Computed values

trigonal Fe₅Si (space group No. 164) by DFT (r2SCAN) -> magnetic moment 2.1 μ_B/atom
tetragonal Ti₂Si (space group No. 140) by DFT (PBEsol) -> magnetic moment 0.0 μ_B/atom
ScHf2N3 (space group C2/m) by DFT (r2SCAN) -> magnetic moment 0.0 μ_B/atom
RbAu4Pb4 (space group P42/nmc) by r2SCAN+rVV10 -> magnetic moment 0.0 μ_B/atom
InAlSe2 (space group I4/mcm) by HSEsol -> magnetic moment 0.0 μ_B/atom
trigonal RbAu₃Se₂ (space group No. 164) by r2SCAN+rVV10 -> magnetic moment 0.0 μ_B/atom
rhombohedral ZnGa₄As₄S (space group No. 160) by hybrid DFT (HSE06) -> magnetic moment 0.0 μ_B/atom
monoclinic Sc₅Te₈ (space group No. 12) by r2SCAN+rVV10 -> magnetic moment 0.0 μ_B/atom